| Compound | Symmetry | Case | Theory | Remark | Result |
|---|---|---|---|---|---|
| zinc-blende InP | - | Si at the In position (Si(In)), N_defect = 1e20 cm^-3, charge state +1, free-carrier scattering omitted | HSE06 (partly with r2SCAN force constants) + T-matrix and Boltzmann transport | the same calculation in r2SCAN missed its lab check on dopants that give free carriers | mean phonon-defect scattering rate from the mass change alone (0.5 THz) 0.025 ns⁻¹; mean phonon-defect scattering rate from the mass change alone (1 THz) 0.44 ns⁻¹; mean phonon-defect scattering rate from the mass change alone (1.5 THz) 2.8 ns⁻¹; mean phonon-defect scattering rate from the mass change alone (2 THz) 13 ns⁻¹; mean phonon-defect scattering rate from the mass change alone (3 THz) 72 ns⁻¹ |
| amorphous Si3N4 surface with 4.3 NH2 nm⁻² and 4.3 NH nm⁻² | - | dicarbonyl(methylcyclopentadienyl)(nitrosyl)molybdenum adsorbed on a full inhibitor layer of acetylacetone (enol) (bound by Hacac + NH2* → C5H7O2* + NH3; 3.4 per nm²), less one molecule per cell,, 1.16 nm² periodic slab model | transition-state theory on r2SCAN+rVV10 | not checked against measurements; one patch of a glass that a learned potential made; the slab has a lower form; with estimated vibrations | Arrhenius activation energy of molecular desorption (250 °C) 0.71 eV; log10 of the prefactor of molecular desorption in s⁻¹ (250 °C) 17.9; log10 of the rate constant of molecular desorption in s⁻¹ (150 °C) 9.4; log10 of the rate constant of molecular desorption in s⁻¹ (250 °C) 11.1; log10 of the rate constant of molecular desorption in s⁻¹ (350 °C) 12.1 |
| clean Cu(111) | - | reaction [C8H17S]* + HfCl4 → Cl* + [C8H17S]HfCl3 at a full inhibitor layer of 1-octanethiol (bound by OctSH → C8H17S* + ½ H2; 6.1 per nm²), 1.48 nm² periodic slab model | optB88-vdW//r2SCAN+rVV10 | not checked against measurements; from a constrained structure, not a true saddle | transition-state energy (relative to the separated reactants) 3.51 eV; activation barrier (from the adsorbed state) 3.96 eV |
| hydroxylated (-111) surface of monoclinic ZrO2 with 4.5 bridging OH groups per nm² | - | surface O atom (bonded to 2 Zr, and to Hf of the adsorbate; 0.3 Å below the adsorbate-free surface's top heavy atom) beside the adsorbed product of the step O-H* + O-Hf(C5H5)(NMe2)2* → (O)2Hf(C5H5)(NMe2)* + HNMe2 (earlier: HfCp(NMe2)3 binds at O-H and loses NMe2 as HNMe2), adsorbate coverage of 0.75 per nm² | r2SCAN on r2SCAN+rVV10 geometries | the product may have lower forms | Bader charge of O (ground state) -1.30 e; Bader charge of O (with the core hole, counting its charge) -0.79 e |
| clean W(110) | - | reaction [C5H14NSi]* + Hf(MeCp)2Me(OMe) → Me* + [C5H14NSi]Hf(MeCp)2(OMe)* (Hf(MeCp)2Me(OMe) = methoxo(methyl)bis(methylcyclopentadienyl)hafnium) at a full inhibitor layer of (dimethylamino)trimethylsilane (bound by SiMe3(NMe2) → SiC5H14N* + ½ H2; 2.0 per nm²), surface cell area 1.48 nm², p = 10 Pa | transition-state theory on optB88-vdW//r2SCAN+rVV10 | not checked against measurements; from a constrained structure, not a true saddle; with estimated vibrations | log10 of the rate constant of the reaction from the adsorbed state in s⁻¹ (250 °C) -10.4 |
| gas-phase reaction Te(SH)2 → Te(SH) + SH | - | - | a collision-limit estimate on ωB97M-V//PBE0-D3(BJ) | not checked against measurements | log10 of an upper bound on the high-pressure rate constant in s⁻¹ (200 °C) -6.1; log10 of an upper bound on the high-pressure rate constant in s⁻¹ (300 °C) -2.1; log10 of an upper bound on the high-pressure rate constant in s⁻¹ (400 °C) 0.8 |
| gas-phase ion-pair formation e⁻ + Mo(NCMe)2 → Mo(NCMe)⁻ + MeCN⁺ + e⁻ | - | NCMe: acetonitrile | B2GP-PLYP-D3(BJ)//ωB97X-D3(BJ) | not checked against measurements; a ground state's spin is unsure | thermochemical threshold energy at 0 K 11.95 eV |
| orthorhombic ZrSi | Cmcm, No. 63 | Zr-site vacancy (V(Zr)) | RPBE + dilute-defect thermodynamics with r2SCAN vibrations | the same calculation in r2SCAN missed its lab check on diffusion in compounds | log10 of the equilibrium concentration per lattice site at 400 °C (stoichiometric crystal) -15.2; log10 of the equilibrium concentration per lattice site at 400 °C (0.2 at.% excess Si) -6.8; log10 of the equilibrium concentration per lattice site at 400 °C (0.2 at.% excess Zr) -28.0 |